crystal	space group	system	functional	electron effective mass [electron masses]
orthorhombic Si2CN4	Aea2, orthorhombic	biaxially strained by -4.5% in the (010) plane, cell otherwise fixed	HSE	0.69